RPBE//rev-vdW-DF2 run on the reaction HCHO* → HCO* + H* on Ir(111) precovered with 2.5 Me-amd per nm², 1.61 nm² cell, Me-amd: N,N'-dimethylacetamidinate (remark: any barrier to entering the layer is left out) finished: saddle-point energy with respect to the gaseous reactant = -0.16 eV
RPBE//rev-vdW-DF2 run on reaction MoHCp(CO)3* → MoH(cyclo[CCHCHCHCH])(CO)3* + H* on Mo(110) precovered with 11.4 O per nm², 1.75 nm² cell (remark: the layer has a lower arrangement that the search missed; the barrier may be far too high, as the path may not begin at the reactant's lowest pose) finished: saddle-point energy with respect to the gaseous reactant = 2.18 eV
r2SCAN+rVV10//rev-vdW-DF2 run on elementary step Si2H6* → SiH3SiH2* + H* on the Si termination of tetragonal MoSi2(112) at 8.1 nm⁻² Cl precoverage, 1.24 nm² cell (remark: the same calculation in rev-vdW-DF2 missed its lab check on clean surfaces' barriers; the layer has a lower arrangement that the search missed; the saddle has no imaginary mode on a rigid slab; the surface itself rearranges; the layer rearranges into a higher form than its reference, and a lower one may exist; may include a further rebuilding of the surface) finished: saddle-point energy with respect to the gaseous reactant = 0.41 eV, ΔΔE_TS (covered − clean, each vs. gas phase) = 0.37 eV
optB88-vdW//rev-vdW-DF2 run on *CH3CH2OH → *CH3CHOH + *H on CO*-precovered Ru(0001), 9.8 CO* nm⁻², 1.02 nm² cell (remark: the same calculation in rev-vdW-DF2 missed its lab check on clean surfaces' barriers; the barrier may be too high, as the path starts above the reactants' lowest state; any barrier to entering the layer is left out) finished: saddle-point energy with respect to the gaseous reactant = 0.32 eV
optB88-vdW//rev-vdW-DF2 run on the reaction Co(acac)2* → Co(acac)* + acac* on Co/Si-terminated CoSi(100) precovered with 3.8 I per nm², 1.56 nm² cell, acac: acetylacetonate (remark: the same calculation in rev-vdW-DF2 missed its lab check on clean surfaces' barriers; the surface itself rearranges; the search may have missed a lower arrangement of the layer; a lower path may have been missed; only an estimate, as no saddle converged) finished: saddle-point energy with respect to the gaseous reactant = -1.93 eV
optB88-vdW//rev-vdW-DF2 run on I transfer to the surface (AlI3* → AlI2* + I*) on the Al-terminated Al3Ti(110) slab with a preadsorbed Cl layer of 10.0 atoms nm⁻², 1.4 nm² cell (remark: the same calculation in rev-vdW-DF2 missed its lab check on clean surfaces' barriers; the layer has a lower arrangement that the search missed; the surface itself rearranges; may include a further rebuilding of the surface) finished: saddle-point energy with respect to the gaseous reactant = 0.26 eV
r2SCAN+rVV10//rev-vdW-DF2 run on H transfer from adsorbed NH3 to the surface, leaving adsorbed NH2, on Rh(211) already bearing 1.7 MeCp ligands per square nanometer, 1.78 nm² cell (remark: the same calculation in rev-vdW-DF2 missed its lab check on clean surfaces' barriers; the layer has a lower arrangement that the search missed; any barrier to entering the layer is left out; the slab's lower magnetic state isn't used) finished: saddle-point energy with respect to the gaseous reactant = -0.17 eV
r2SCAN+rVV10//rev-vdW-DF2 run on reaction NiCp2* → Ni(Cp)* + (Cp)* on Ni/Si-terminated NiSi(111) precovered with 3.9 I per nm², 1.54 nm² cell (remark: the same calculation in rev-vdW-DF2 missed its lab check on clean surfaces' barriers; the layer rearranges into a higher form than its reference, and a lower one may exist; any barrier to entering the layer is left out; DFT didn't follow the whole path) finished: saddle-point energy with respect to the gaseous reactant = 0.08 eV